DFT results

rhombohedral Zn6SnSSe6 [No. 160]; PBEsol; formation energy -0.4 eV/atom
orthorhombic Ta3CaN [No. 63]; r2SCAN; formation energy -0.1 eV/atom
trigonal SnNiIn2 [No. 156]; PBEsol; formation energy 0.0 eV/atom
YTiAu6 [Pmm2]; r2SCAN; formation energy -0.5 eV/atom
Ag2CdSnSe2Te2 [Ama2]; PET-OMat-S (machine-learned potential); formation energy -0.2 eV/atom
tetragonal Na2LaReN4 [No. 82]; PBEsol; formation energy -0.6 eV/atom
tetragonal Sc2CdGa2 [No. 127]; r2SCAN; formation energy -0.6 eV/atom
monoclinic ZnPb4Te2Se3 [No. 8]; r2SCAN; formation energy -0.5 eV/atom
monoclinic AuSbTe [No. 12]; PET-OMAD-S (machine-learned potential); formation energy 0.0 eV/atom
tetragonal FeAlGe [No. 129]; SevenNet-0 (machine-learned potential); formation energy -0.3 eV/atom
Ti2ScN [R3m]; r2SCAN; formation energy -1.0 eV/atom
rhombohedral Pb2SnHgTe4 [No. 166]; HSE06 (remark: doubtful: it includes the strain energy of another functional's geometry); formation energy -0.3 eV/atom